DFT results

According to TASK, the Ga interstitial at the a-SiO2/a-InGaZnO4 interface, structural model 2 (0.5 Å into the amorphous InGaZnO4 from interface 2, bonded to 5 O at charge +3, bonded to 1 In + 3 O at charge +1) (remark: one site in one model; a metastable level in HSE06; includes a wider rearrangement of the stack; the defect moves or rebonds away from this site; not converged with the cell's size; the same calculation in HSE06 missed its lab check) has a transition level above valence band of amorphous InGaZnO4 (+2/+1) of 1.28 eV.

At the HSE06 level, interstitial-type N defect near the boundary of non-crystalline Al2O3 on non-crystalline InGaZnO4 (1.1 Å into the amorphous InGaZnO4 from interface 1, bonded to 1 Ga + 2 O at charge +3, bonded to 1 Al + 1 Ga + 1 O + 1 Zn at charge -1) (remark: one site in one model; the glass itself may hold the carrier; a lower electronic state wasn't relaxed; not converged with the cell's size; this method missed its lab check) shows a transition level above valence band of amorphous InGaZnO4 (+3/+1) of 2.02 eV, a transition level below conduction band of amorphous InGaZnO4 (+3/+1) of 0.60 eV, a transition level above valence band of amorphous Al2O3 (+3/+1) of 1.62 eV and a transition level below conduction band of amorphous Al2O3 (+3/+1) of 3.81 eV.